First-principles data

NiPdCo₄ in Amm2
functional: r²SCAN
mean atomic volume: 11.5 Å^3/atom